Compound & Symmetry & System & Functional & Lowest optical phonon at the zone centre (negative if imaginary) [cm⁻¹] \\
\hline
titanium orthosilicate & Cmmm, No. 65 & -0.75% biaxial strain parallel to (010) & DFT (PBE) & 105.6 \\
SnSi7 & R3m & - & PET-OMat-S (machine-learned potential) & 58.91 \\